Computed values

FeBe$_{3}$ in P4/mmm, tetragonal, +1.6% uniaxial strain along [110] | PBEsol (remark: not the ground state) | cell length a 3.217 Å | c-axis lattice parameter 3.213 Å | mass per unit volume 4.138 g cm⁻³ | average nearest-neighbor distance 2.262 Å | min. Fe–1NN distance 2.262 Å | maximum distance from Fe to its first-shell neighbors 2.287 Å
CuAl$_{7}$ in Fmmm, orthorhombic | r2SCAN+SOC | mean density of states in a window of roughly ±0.2 eV centred on E$_{F}$ 0.322 states/eV per atom
rock-salt indium mononitride in Fm$\bar{3}$m, cubic, +3% uniaxial strain along [110], other dimensions held | r2SCAN+SOC | E$_{strain}$ 11.50 meV/atom | axial stress under uniaxial loading (tensile positive) 9.388 GPa
Ge5SnS4Se2 in P-3m1 | PET-OMAD-S (machine-learned potential) | cell volume per atom 20.6 A^3/atom
Ti2ZrS4Se2 in P3m1, +1% biaxial strain in the (0001) plane | r2SCAN+D3(BJ) | softest optical mode frequency at q = 0 (negative if unstable) 25.66 cm^-1
Sc$_{2}$BiGaO in P4/mmm, tetragonal | r2SCAN | mean density of states in a window of roughly ±0.4 eV centred on E$_{F}$ 0.636 states/eV per atom | maximum phonon frequency at Γ (simulation cell) 462.7 cm^-1
Ga3B4As7 in R3m | PBEsol | elastic tensor component C$_{33}$ 240.6 GPa | elastic tensor component C$_{44}$ 58.17 GPa | Poisson's ratio ν$_{H}$ in the Hill approximation 0.219 | H$_{V}$ (empirical estimate) 10.07 GPa | polycrystalline P-wave velocity 5.889 km s⁻¹ | polycrystalline transverse sound velocity 3.531 km s⁻¹
Mo$_{3}$S$_{2}$Se$_{4}$ in P$\bar{3}$m1, trigonal | r2SCAN+rVV10 | cell volume per atom 19.6 A^3/atom
Sr$_{2}$CdAu in Amm2, orthorhombic | PBEsol | E$_{form}$ -0.50 eV/atom
omega-Fe in P6/mmm | r2SCAN (remark: without LO-TO splitting) | top zone-centre optical mode 277 cm^-1
BiInSb$_{2}$Se$_{6}$ in Cm, monoclinic | r2SCAN+D3(BJ) (remark: doubtful) | directionally averaged hole effective mass (harmonic mean) 0.399 mₑ
GeBi$_{2}$Te$_{4}$ in R$\bar{3}$m, rhombohedral, -1.5% uniaxial strain along [1-100] | HSE06 | calculated energy gap 1.02 eV [expt.: unstrained GeBi2Te4 (trigonal, R-3m): band gap 0.19 eV]